Simulation summary

crystal & space group & case & theory & remark & result \\
\hline
a 3-layer stack of WSi2N4 in AbBcBbA CaAbAaC AcCbCcA stacking & - & sites lettered from the bottom, anions in capitals & rev-vdW-DF2 & not checked against measurements & E_VBM − E_vac (top side) -5.295 eV; vacuum-aligned CBM (top-side vacuum reference) -3.415 eV \\
pristine m-WO₃(001) & - & ordered monolayer of the thiol C11H24OS (R-SH → RS* + H*, R = 11-hydroxyundecyl, H* on a surface anion), surface density 1.84 molecules per nm², 1 in each cell & rev-vdW-DF2 & this kind of calculation missed its lab check; such tilts were far too large; protons moved, so the layer isn't quite the equation's product & polar angle of the tail axis measured from the substrate normal 70 degrees \\
HfVSi & P4/nmm & DFT-r2SCAN optimised crystal structure & HSE06 & - & ballistic-limit conductance per cross-sectional area, current crossing the (001) plane 0.299 ×10¹⁵ S/m²; ballistic-limit conductance per cross-sectional area, current crossing the (100) plane 0.543 ×10¹⁵ S/m²; ballistic-limit conductance per cross-sectional area, current crossing the (110) plane 0.473 ×10¹⁵ S/m²; ballistic-limit conductance per cross-sectional area, current crossing the (101) plane 0.498 ×10¹⁵ S/m²; ballistic-limit conductance per cross-sectional area, current crossing the (111) plane 0.466 ×10¹⁵ S/m² \\
gaseous Te(iPr) & - & name: isopropyltellurium & ωB97M-V//ωB97X-D3(BJ) & a structure keeps a stray imaginary mode & change in cation energy upon geometry optimization from the neutral structure -0.03 eV; energy change of the anion on relaxation from the neutral geometry -0.04 eV \\
bare TiN(100) & - & reaction [C4H9S]* + MoF6 → F* + [C4H9S]MoF5 at a full inhibitor layer of butanethiol (bound by BuSH → C4H9S* + ½ H2; 5.6 per nm²), less one molecule per cell,, 1.78 nm² cell & rev-vdW-DF2//r2SCAN+rVV10 & not checked against measurements; from a constrained structure, not a true saddle; the products lie above the transition state; the reference layer relaxed to a lower form; the top may be a constrained point on the way into the layer & ETS − E(separated reactants) -0.72 eV \\
Al3Ta & I4/mmm & Ta on Al's site, the 4d Al site, D022 structure & PBEsol + dilute-defect thermodynamics & not checked against measurements & low-temperature effective formation energy at exact stoichiometry 1.72 eV \\
La on the Hf sublattice paired with a missing O atom at the 180° ferroelectric domain wall on (100) in polar orthorhombic (Pca2₁) HfO₂ & - & tetragonal mode unflipped at the wall, zero polar-layer shift, total defect charge +1, sites (0.5, 0, 0.5) and (0.25, -0.25, 0.75) of the nonpolar prototype cell, 3-fold O site, areal pair density 1/(51 Å²) & LDA on r2SCAN+rVV10 geometries & not checked against measurements; the defect's form is only metastable; uncorrected for its images' field, which can attract the wall; the defect changes its form as the wall passes & absolute energy difference between the two domains 0.551 eV \\
gas-phase dissociative electron attachment e⁻ + nBuNH2 → nPr + CH2NH2⁻ & - & parent molecule: butylamine & ωB97M-V//ωB97X-D3(BJ) & not checked against measurements & Eth (thermochemical, 0 K) 3.96 eV \\
first intermediate in the aqueous cleavage of the B-O bond of B(OH)2-OB(OH)2 (a cluster model of B2O3) by water & - & 3 further explicit waters, in pure water, associative path; at this point: adduct & B3LYP-D4/C-PCM & - & interatomic distance r(B-O) for the bond to the departing group 1.468 Å \\
wurtzite AlN & P63mc & Fe on Al's site, in its lowest form at each charge & DD-r2SCAN & not checked against measurements & lowest principal value of the force dipole tensor at defect charge q = 0 (positive when it dilates the crystal) 3.6 eV; median of the three elastic dipole tensor eigenvalues for the defect with charge 0 (positive when the crystal tends to expand) 4.1 eV; largest principal value of the elastic dipole tensor in charge state 0 (positive for lattice expansion) 4.1 eV \\
CH₃CH₂CH₃ bound to the silicon-terminated (10-11) face of hexagonal-phase MoSi₂ & - & - & r2SCAN+rVV10//rev-vdW-DF2 & the same calculation in rev-vdW-DF2 missed its lab check & ΔE_ads (negative for stable adsorption) -0.33 eV; formation energy referenced to gas-phase CH₄ and H₂ 1.18 eV \\
tetragonal (P42/nmc) Hf0.5Zr0.5O2 with Sc on 6.25% of the cation sites and compensating vacancies on 1.56% of the O sites & - & clamped to the polar phase's (111) plane at +1% biaxial strain, in its own lowest orientation, one quasi-random Hf15Zr15Sc2O63 cell & HSE06 on r2SCAN+rVV10 geometries & the same calculation in r2SCAN+rVV10 missed its lab check & energy difference from the polar Pca2_1 film, E − E_film(Pca2_1) 36.1 meV per formula unit \\